DFT results

compound	space group	case	method	γ<sub>surf</sub> [J m⁻²]
Zr<sub>5</sub>AlSn<sub>2</sub>(101) slab	I4/mcm	outermost layer Zr, subsurface Sn	r2SCAN meta-GGA	1.66
Y<sub>2</sub>BiSb(0001) slab	R-3m	outermost layer a half layer of Bi, subsurface Y	r2SCAN+rVV10	1.51